At the DFT-r2SCAN level, Pt4Si (Cmmm) shows a surface energy of the lowest termination of the easiest face of 1.67 J/m² and a work function of the lowest termination of the easiest face of 5.58 eV.

At the DFT-r2SCAN level, Zr$_3$Ge$_2$ (P4/mbm, no. 127) shows a surface energy of the lowest termination of the easiest face of 1.70 J/m².

At the r²SCAN+rVV10 level, Mn7ZnN2 (P4/mmm) shows a surface energy of the lowest termination of the easiest face of 1.41 J/m² and a work function of the lowest termination of the easiest face of 3.73 eV.

At the DFT-r2SCAN level, LaNi2ZnAl4 (Immm) shows a surface energy of the lowest termination of the easiest face of 1.22 J/m² and a work function of the lowest termination of the easiest face of 2.21 eV.

At the DFT-r2SCAN level, D03 CoFe$_3$ shows a surface energy of the lowest termination of the easiest face of 2.60 J/m² and a work function of the lowest termination of the easiest face of 4.89 eV.

According to r²SCAN+rVV10, TiYGe (I4/mmm, no. 139) has a surface energy of the lowest termination of the easiest face of 1.07 J/m² and a work function of the lowest termination of the easiest face of 2.51 eV.

At the DFT-r2SCAN level, Al$_2$FeB$_2$ (P4/mbm, no. 127) shows a surface energy of the lowest termination of the easiest face of 1.55 J/m² and a work function of the lowest termination of the easiest face of 4.33 eV.

At the r²SCAN+rVV10 level, GaSrGe (P6$_3$/mmc, no. 194) shows a surface energy of the lowest termination of the easiest face of 0.74 J/m².

According to DFT-r2SCAN, Sc5GeS5 (C2/m) has a surface energy of the lowest termination of the easiest face of 0.62 J/m² and a work function of the lowest termination of the easiest face of 3.74 eV.

According to DFT (LDA), Cu$_6$La$_2$Sr (P6/mmm, no. 191) has a surface energy of the lowest termination of the easiest face of 0.76 J/m² and a work function of the lowest termination of the easiest face of 2.69 eV.

At the DFT-r2SCAN level, AlAg$_2$Sc (Fm-3m, no. 225) shows a surface energy of the lowest termination of the easiest face of 1.30 J/m².

At the DFT-r2SCAN level, Pt$_3$Ir$_3$Zr$_{10}$ (P-62m, no. 189) shows a surface energy of the lowest termination of the easiest face of 1.62 J/m².

At the DFT-r2SCAN level, epsilon-Cu$_{15}$Si$_4$ shows a surface energy of the lowest termination of the easiest face of 1.49 J/m² and a work function of the lowest termination of the easiest face of 4.78 eV.

According to DFT-r2SCAN, InCo$_2$Y$_6$ (Immm, no. 71) has a surface energy of the lowest termination of the easiest face of 0.99 J/m².

According to DFT-r2SCAN, Ga$_2$PtGd (Cmcm, no. 63) has a surface energy of the lowest termination of the easiest face of 1.23 J/m².

According to r²SCAN+rVV10, wolframite-type manganese tungstate has a surface energy of the lowest termination of the easiest face of 0.73 J/m².

At the DFT-r2SCAN level, Tc$_2$ScPa (Fm-3m, no. 225) shows a surface energy of the lowest termination of the easiest face of 1.43 J/m² and a work function of the lowest termination of the easiest face of 3.56 eV.

At the r²SCAN+rVV10 level, OsTh$_2$Sb (P2$_1$/m, no. 11) shows a surface energy of the lowest termination of the easiest face of 0.81 J/m² and a work function of the lowest termination of the easiest face of 4.03 eV.

At the r²SCAN+rVV10 level, PdMoZr$_2$ (Fm-3m, no. 225) shows a surface energy of the lowest termination of the easiest face of 1.73 J/m² and a work function of the lowest termination of the easiest face of 3.96 eV.

At the DFT-r2SCAN level, ZnMg$_3$Sc$_4$ (P4/mmm, no. 123) shows a surface energy of the lowest termination of the easiest face of 0.77 J/m² and a work function of the lowest termination of the easiest face of 3.38 eV.

At the DFT-r2SCAN level, InMoZr$_2$ (P4/mmm, no. 123) shows a surface energy of the lowest termination of the easiest face of 1.28 J/m².

According to DFT-r2SCAN, Zr$_5$N$_2$ (C2/c, no. 15) has a surface energy of the lowest termination of the easiest face of 1.76 J/m² and a work function of the lowest termination of the easiest face of 3.65 eV.

At the DFT-r2SCAN level, Ti6CN (P-31c) shows a surface energy of the lowest termination of the easiest face of 2.11 J/m² and a work function of the lowest termination of the easiest face of 3.98 eV.

According to DFT-r2SCAN, Ti$_3$C$_2$Sb (P6$_3$/mmc, no. 194) has a surface energy of the lowest termination of the easiest face of 0.06 J/m² and a work function of the lowest termination of the easiest face of 4.67 eV.

According to r²SCAN+rVV10, Zr$_6$N (P-31m, no. 162) has a surface energy of the lowest termination of the easiest face of 1.88 J/m² and a work function of the lowest termination of the easiest face of 3.17 eV.

According to DFT-PBEsol, Ti4AlBi2 (I4/mcm) has a surface energy of the lowest termination of the easiest face of 0.55 J/m² and a work function of the lowest termination of the easiest face of 4.59 eV.

At the DFT-r2SCAN level, PtMg$_2$Sc (Cmcm, no. 63) shows a surface energy of the lowest termination of the easiest face of 0.73 J/m² and a work function of the lowest termination of the easiest face of 3.28 eV.

At the DFT-r2SCAN level, CoFe$_4$Th (P-6m2, no. 187) shows a surface energy of the lowest termination of the easiest face of 1.33 J/m² and a work function of the lowest termination of the easiest face of 2.88 eV.

At the DFT-r2SCAN level, Zr$_2$GeAs$_3$ (P-4m2, no. 115) shows a surface energy of the lowest termination of the easiest face of 0.66 J/m² and a work function of the lowest termination of the easiest face of 4.90 eV.

According to DFT-PBEsol, LaScGe (I4/mmm) has a surface energy of the lowest termination of the easiest face of 0.66 J/m² and a work function of the lowest termination of the easiest face of 2.32 eV.

According to DFT-PBEsol, Chevrel-phase Mo$_3$Te$_4$ has a surface energy of the lowest termination of the easiest face of 0.34 J/m² and a work function of the lowest termination of the easiest face of 4.86 eV.

According to r²SCAN+rVV10, GdMgNi3B (P6/mmm) has a surface energy of the lowest termination of the easiest face of 1.14 J/m² and a work function of the lowest termination of the easiest face of 4.24 eV.